First-principles data

PBEsol gives TiW₃C₂ (P6₃/mmc, no. 194) a DOS near E_F (about ±0.4 eV) of 0.780 states/eV per atom.

r²SCAN gives VTa2NbO8 (Pm) (remark: doubtful: the average over energy may be far from the value at the Fermi level itself, and can even change the other way) a DOS near E_F (about ±0.4 eV) of 0.337 states/eV per atom.

PBE gives wolfram (I4/mmm, no. 139) a DOS near E_F (about ±0.4 eV) of 0.732 states/eV per atom and a highest Γ-point phonon frequency of the simulation cell of 219.7 1/cm.

r²SCAN gives ordered Ta₀.₁₂₅Nb₀.₈₇₅N (Pmm2, no. 25) (under uniaxial strain of +4.5% in the [010] direction, other dimensions fixed) a DOS near E_F (about ±0.4 eV) of 0.165 states/eV per atom, a strain energy per atom of 41.57 meV/atom and a uniaxial stress (tension positive) of 27.38 GPa.

r²SCAN predicts that TaNb₄VN₆ (P6̄, no. 174) (under uniaxial strain of +2% in the [11̄00] direction, other dimensions fixed) has a DOS near E_F (about ±0.4 eV) of 0.197 states/eV per atom, a strain energy per atom of 6.553 meV/atom and a uniaxial stress (tension positive) of 9.751 GPa.

LDA predicts that In3NAsSb (P3m1) has a DOS near E_F (about ±0.4 eV) of 0.160 states/eV per atom.

LDA predicts that TaTi₂SnSe₈ (P2/m, no. 10) has a DOS near E_F (about ±0.4 eV) of 0.386 states/eV per atom.

PBE+D3(BJ) gives ZrPtS₂Se₂ (P3̄m1, no. 164) ([11̄00], [112̄0] shear strain component = +2.25%) a DOS near E_F (about ±0.4 eV) of 0.154 states/eV per atom, a strain energy per atom of 1.827 meV/atom and a shear component of the stress tensor of 1.242 GPa.

LDA predicts that SnSi3C2Ge2 (P3m1) (+2% biaxial strain in the (0001) plane, other dimensions held) has a DOS near E_F (about ±0.4 eV) of 0.122 states/eV per atom, a strain energy per atom of 10.11 meV/atom and an avg. in-plane stress (+ = tension) of 4.872 GPa.

PBE gives YTaFe4 (P-6m2) (no spin) a DOS near E_F (about ±0.4 eV) of 1.615 states/eV per atom and a total energy with respect to the ferromagnetically initialised solution of 134.5 meV per Fe atom.

PBE+D3(BJ) predicts that SnHfNb₂S₈ (P3m1, no. 156) has a DOS near E_F (about ±0.4 eV) of 0.331 states/eV per atom.

PBE predicts that AgAuSb (P4/nmm, no. 129) has a DOS near E_F (about ±0.4 eV) of 0.358 states/eV per atom.

vdW-DF-cx gives MnFe₂ (C2/m, no. 12) (under uniaxial strain of -2.25% in the [100] direction, other dimensions fixed) (remark: doubtful) a DOS near E_F (about ±0.4 eV) of 1.252 states/eV per atom and a maximum local spin moment of 1.253 μ_B.

LDA predicts that NiHgF3 (Pm-3m) (spins alternating (001) planes) has a DOS near E_F (about ±0.4 eV) of 0.592 states/eV per atom, a maximum local spin moment of 1.503 μ_B and a total energy minus that of the run with ferromagnetic starting moments of -108.8 meV per Ni atom.

PBEsol predicts that Ti₈C₅ (R3̄m, no. 166) ((112̄0) biaxial strain, ε = +1%) has a DOS near E_F (about ±0.4 eV) of 0.512 states/eV per atom, a strain energy per atom of 2.990 meV/atom and an avg. in-plane stress (+ = tension) of 3.807 GPa.

r²SCAN predicts that MgFeO₂ (Pmmm, no. 47) ((001) biaxial strain, ε = +1%) (remark: doubtful: the run may have ended in a false, metastable or unconverged electronic or spin state) has a DOS near E_F (about ±0.4 eV) of 0.414 states/eV per atom and a maximum local spin moment of 3.541 μ_B.